α-As2Te3 in C2/m / HSE06 hybrid DFT / calculated largest E_g near the Fermi energy 0.779 eV / calculated E_gap (HOMO-LUMO) 0.779 eV [expt.: band gap 1.0 eV (298 K)]
BaSbAsO₆ in P312, no. 149 / HSE06 hybrid DFT / calculated largest E_g near the Fermi energy 4.981 eV / calculated E_gap (HOMO-LUMO) 4.981 eV
CaV₂O₅ in P2₁/m, no. 11, Br_O (next to 3 V), site fraction 1/20 / HSE06 hybrid DFT / calculated largest E_g near the Fermi energy 1.667 eV / calculated E_gap (HOMO-LUMO) 1.667 eV / net μ_spin per cell 1 μ_B / largest single-site spin moment (m_max) 1.445 μ_B
M'-type GdTaO₄, Cd_Gd, site fraction 1/4 / DD-r2SCANH / calculated largest E_g near the Fermi energy 4.997 eV / calculated E_gap (HOMO-LUMO) 0.759 eV / net μ_spin per cell 20 μ_B / largest single-site spin moment (m_max) 6.950 μ_B